formula  symmetry  functional  calculated E_gap [eV]
TaRu2In  Fm-3m  PBEsol+DMFT  0.00